DFT results

Calculations on TiRu on CdS(0001) with r2SCAN meta-GGA yield an interfacial energy σ of 0.06 J m⁻². Calculations on a hexagonal Pt2Ge(10-10)/cubic CsF(110) stack with r2SCAN+rVV10 (remark: this method failed a lab check: work of separation) yield a work per unit area to separate the interface into two free surfaces of 0.54 J m⁻². With r2SCAN meta-GGA, we obtain for largely disordered IrZr on amorphous ZrO2 with 2 O/nm² between them (remark: a learned potential made the glass) a workfunction of the detached gate metal of 3.856 eV and an unrelaxed W_sep of 4.740 J m⁻². With r2SCAN with HSE06 band edges, we obtain for YSi on Si(001), with segregated Pt (remark: this method failed its lab check) an electron barrier height of 0.46 eV and a hole barrier height of 0.66 eV. Calculations on a cubic LaZn(110)/β-BaB2O4(11-20) stack with r2SCAN+rVV10 yield a minimum atom–atom distance between film and substrate of 2.48 angstrom and an interfacial dipole of 2.16 eV. Calculations on a film of trigonal Ti3O(0001) on trigonal La2O3(0001) with r2SCAN+rVV10 with HSE06 band edges (remark: this method failed a lab check: a barrier's change between two metals on one substrate) yield an electron barrier height of 0.92 eV and a hole barrier height of 4.35 eV. With r2SCAN+rVV10, we obtain for a hexagonal MoS2(0001)/GaSe(0001) [P6_3/mmc] stack a work per unit area to separate the interface into two free surfaces of 0.25 J m⁻², a minimum atom–atom distance between film and substrate of 3.54 angstrom and an interfacial dipole of 0.09 eV. Calculations on the β-Ga1.75Al0.25O3/β-Al0.5In0.25Ga1.25O3 heterojunction, pseudomorphic on β-Ga2O3(010) with a dielectric-dependent hybrid with spin–orbit coupling yield a conduction band offset of the second layer with respect to the first layer of 0.001 eV, a calculated bandgap of the first layer of 5.240 eV and a calculated bandgap of the second layer of 5.172 eV. Calculations on a film of a-Zr0.7La0.3O1.85 on InAlAs2 with dielectric-dependent PBE0 (remark: a learned potential made the glass; this method failed its lab check) yield a calculated E_g,ins of 5.728 eV. Calculations on a cubic PtSn2(110)/orthorhombic Na2S5(110) stack with r2SCAN+rVV10 (remark: this method failed a lab check: work of separation) yield a work per unit area to separate the interface into two free surfaces of 0.57 J m⁻². With r2SCAN+rVV10 with HSE06 band edges, we obtain for a film of hexagonal ZrNi3(10-10) on orthorhombic SiS2(110) (remark: this method failed a lab check: a barrier's change between two metals on one substrate) an electron barrier height of 1.31 eV and a hole barrier height of 2.56 eV. Calculations on a tetragonal GeO2(101)/rhombohedral Bi2Te3(0001) stack with r2SCAN+rVV10 yield a work per unit area to separate the interface into two free surfaces of 0.28 J m⁻², a minimum atom–atom distance between film and substrate of 3.13 angstrom and an interfacial dipole of 0.39 eV.